At the r2SCAN level, an In atom (bonded to 5 O; 3.04 Å from the defect) at interstitial H (charge +1; as a hydroxyl; nearest metals In at 2.5 Å, In at 2.6 Å, Zn at 2.7 Å, In at 2.8 Å and Zn at 2.9 Å) in amorphous InZnO_x (In/Zn = 2/1) (remark: not checked against measurements; a learned potential made the glass; without the cell's charged background, about 0.2 eV higher per unit of positive charge; with the core hole its sign may differ) shows an initial-state In 1s binding-energy shift (relative to its element's mean in the defect-free film) of -0.21 eV and an initial-state In 1s binding-energy shift (relative to the same atom without the defect) of -0.12 eV.